First-principles data

orthorhombic TaNb (Cmmm) by r²SCAN+D3(BJ) -> volume 18 Å³/atom
hexagonal CuBaP (P6̄m2) by PBEsol -> elastic constant C44 35.84 GPa, Poisson's ratio (Hill average) 0.246, longitudinal speed of sound in a polycrystal 4.586 km/s, transverse speed of sound in a polycrystal 2.662 km/s, elastic Debye temperature 312.3 K
cubic ZrO₂ by PET-OMat-S (machine-learned potential) -> energy relative to the Pnma structure -37.31 meV/atom
Al7As5Sb2 (R3m) by HSE06 -> lowest optical phonon at the zone centre (negative if imaginary) 37.63 cm⁻¹